First-principles data

La2Lu3YMoSb2 (space group Pmm2), (001) surface
functional: DFT (r2SCAN)
surface energy: 0.61 J/m²

orthorhombic TiVSbO6 (space group Pca2_1)
functional: r²SCAN+U
computed band gap: 1.23 eV

Ti3SnO8 (space group Cmmm)
functional: r²SCAN+U
bulk modulus: 227 GPa

trigonal BaTiN2 (space group P3_121)
functional: DFT (r2SCAN)
bulk modulus: 100 GPa

triclinic Sr6CrTi5IrV11O48 (space group P1)
functional: DFT (r2SCAN)
magnetic moment: 0.00 μB per atom

tetragonal LuIr2B2 (space group I4/mmm)
functional: DFT-PBEsol
density: 15.15 g/cm³
states at Fermi level: 0.34 per eV per atom

La2Be31Si2 (space group P-3)
functional: DFT (r2SCAN)
volume: 10.1 Å³ per atom

rhombohedral titanium disulfide (space group R-3m)
functional: r²SCAN+rVV10
density: 2.93 g/cm³
energy above competing phases: 27 meV/atom
cohesive energy: 5.18 eV/atom
lab value: TiS2 (P-3m1): density = 3.22 g/cm³ (approximate), cohesive energy = 4.94 eV per atom (heats of formation)

monoclinic B7O2N5F2 (space group P2_1)
functional: DFT (r2SCAN)
electronic permittivity by r2SCAN: 2.83

rhombohedral Sc3N2H2 (space group R-3m)
functional: DFT (r2SCAN)
magnetic moment: 0.00 μB per atom

orthorhombic YAgSe2(101) surface (space group Pnma)
functional: DFT (r2SCAN)
remark: perhaps lowered by a distortion
surface energy: 0.45 J/m²

orthorhombic RhSn12Ge2AsO32 (space group Fmmm)
functional: hybrid DFT (HSE06)
volume: 11.4 Å³ per atom